Compound  System  Functional  Remark  Result
a-Al2O3/a-In3GaZn2O8 interface with a nearby oxygen vacancy  0.4 Å into the amorphous In3GaZn2O8 from interface 1, total charge +2, reaction: H in the O vacancy + H on a nearby anion → the vacancy + H2  r2SCAN meta-GGA  one path at one site in one model; not checked against measurements  forward activation energy 1.03 eV; energy of the transition state relative to the final state 0.58 eV; energy change of the reaction (products minus reactants) 0.45 eV
Mo_6 on single-layer MoSe2  most stable configuration found, no reaction with the surface  DFT (PBEsol)  the same calculation in r2SCAN+rVV10 missed its lab check; rests on an intact structure that is metastable against reacting with the surface  Eb/n relative to isolated adatoms (positive = attractive) 3.19 eV; E_detach (one atom to an isolated adatom) 4.58 eV; per-atom energy with the bulk metal as zero 2.66 eV; per-atom atomization energy of the supported cluster, to free atoms and the bare surface 4.46 eV; E_4 + E_2 − EN (adsorbed clusters, N the total number of atoms) 4.99 eV; E_3 + E_3 − EN (adsorbed clusters, N the total number of atoms) 5.83 eV
c-BAs  substitutional P impurity at the As site, charge state q = 0  r2SCAN meta-GGA  -  distance of the phosphorus atom from its nominal lattice position 0.00 Å
gas-phase abstraction MoO2(acac)2 + H → MoO2(CH3C(O)CHC(CH2)O)(acac) + H2  acac: acetylacetonate  transition-state theory with Eckart tunneling on ωB97M-V//ωB97X-D3(BJ)  not checked against measurements  log10 of the ratio of reaction rate to collision rate at 100 °C in the high-pressure limit -6.2; log10 of the ratio of reaction rate to collision rate at 200 °C in the high-pressure limit -5.5; log10 of the ratio of reaction rate to collision rate at 300 °C in the high-pressure limit -4.9; log10 of the ratio of reaction rate to collision rate at 400 °C in the high-pressure limit -4.5